InAlPAs (P3m1), -4.5% uniaxial strain along [1-100], other dimensions held
functional: r2SCAN
computed band gap: 1.40 eV

orthorhombic hafnium zirconium tantalum silicide HfZrTa2Si2 (Fmm2)
functional: r2SCAN
heat of formation: -0.70 eV atom⁻¹

Ba4PBiO (I4mm), +0.75% shear strain between [100] and [001]
functional: r2SCAN
E_strain: 0.101 meV per atom
τ: 0.123 GPa

tetragonal Sc-Co-In compound Sc2CoIn (P4/mmm), under biaxial strain of -1% in the (100) plane
functional: v2-sregTM
mean density of states in a window of roughly ±0.2 eV centred on EF: 0.452 states/eV per atom
⟨vF⟩: 4.484 10⁵ m/s
spin polarization ratio near the Fermi energy: 8.09 %
largest atomic spin magnetic moment: 1.290 Bohr magnetons

tetragonal Sr-La compound SrLa2 (I4/mmm)
functional: PBEsol
mean density of states in a window of roughly ±0.2 eV centred on EF: 1.147 states/eV per atom
⟨vF⟩: 2.896 10⁵ m/s
isotropic shear modulus μ (Hill approximation): 13.08 GPa
E_VRH: 32.51 GPa
single-crystal elastic constant C11: 46.59 GPa
single-crystal elastic constant C12: -0.92 GPa

trigonal MgHg2SSe2 (P3m1)
functional: PBEsol
mean density of states in a window of roughly ±0.2 eV centred on EF: 0.407 states/eV per atom

tetragonal Y-Hf-In-Al compound YHfInAl (P4mm)
functional: HSE06
remark: doubtful
⟨vF⟩: 3.935 10⁵ m/s

orthorhombic RbAu2PSe4 (I222)
functional: WC
average volume per atom: 27.9 Å³/atom